First-principles data

Compound	Space group	Functional	Total magnetic moment per atom [μB per atom]
arsenopyrite-type rhodium diphosphide	No. 14	r2SCAN+rVV10	0.00